First-principles data

[LAK ΔSCF on r²SCAN geometries] W(110)/a-Al2O3/W(110) stack with 6.2 extra O atoms per nm², Al atom (bonded to 5 O at 1.80 to 1.93 Å; 3.0 Å into the amorphous Al2O3 from the electrode's outer plane) in a stack (remark: atoms' shifts narrowly missed their lab check; one small model of the interface; the stack has a lower, rebuilt form; the oxide's binding energies are probably too high): core-level Al 2p binding energy (from the Fermi level, calibrated to one measured line) = 75.01 eV
[LAK ΔSCF on r²SCAN geometries] Ti3AlC(001)/m-HfO2(001)/Ti3AlC(001) MIM structure, Al atom (bonded to 8 Ti at 2.66 to 2.78 Å and 1 La at 3.31 Å; bonded to the added La; 0.4 Å into the electrode from the electrode's outer plane) at La on Hf's site (2.8 Å into the monoclinic HfO2(001) from the electrode's outer plane) in a stack (remark: atoms' shifts narrowly missed their lab check; one small model of the interface; the stack's own moments are left out): core-level Al 2p binding energy (from the Fermi level, calibrated to one measured line) = 71.40 eV
[r²SCAN ΔSCF] TiN(001)–amorphous Al2O3–TiN(001) junction with O added at an areal density of 5.2 nm⁻², Al atom (bonded to 5 O at 1.75 to 1.99 Å; 4.0 Å into the amorphous Al2O3 from the electrode's outer plane) in a stack (remark: atoms' shifts narrowly missed their lab check; one small model of the interface; the stack has a lower, rebuilt form; the oxide's binding energies are probably too high): core-level Al 2p binding energy (from the Fermi level, calibrated to one measured line) = 74.10 eV
[LAK ΔSCF on r²SCAN geometries] TiN(001)/monoclinic HfO2(010)/TiN(001) capacitor with excess oxygen (7.5 atoms/nm²), added Al atom (bonded to 5 O at 1.82 to 1.87 Å; 3.4 Å into the monoclinic HfO2(010) from the electrode's outer plane) at Al on Hf's site (3.4 Å into the monoclinic HfO2(010) from the electrode's outer plane) in a stack (remark: atoms' shifts narrowly missed their lab check; one small model of the interface; the oxide's binding energies are probably too high): core-level Al 2p binding energy (from the Fermi level, calibrated to one measured line) = 74.37 eV
[r²SCAN ΔSCF] amorphous Al2O3 between Pt(111) electrodes, Al atom (bonded to 3 O at 1.75 to 1.80 Å and 2 Pt at 2.55 to 2.73 Å; 2.2 Å into the amorphous Al2O3 from the electrode's outer plane) in a stack (remark: atoms' shifts narrowly missed their lab check; one small model of the interface; the oxide's binding energies are probably too high): core-level Al 2p binding energy (from the Fermi level, calibrated to one measured line) = 73.27 eV